Simulation summary

Task: estimate the r2SCAN result for La₂AgZn₃Al₄ (P4̄m2).
Answer: single-crystal elastic constant C11 141 GPa, single-crystal elastic constant C12 33.8 GPa, single-crystal elastic constant C13 59.4 GPa, single-crystal elastic constant C33 123 GPa, single-crystal elastic constant C44 60.3 GPa and single-crystal elastic constant C66 46.5 GPa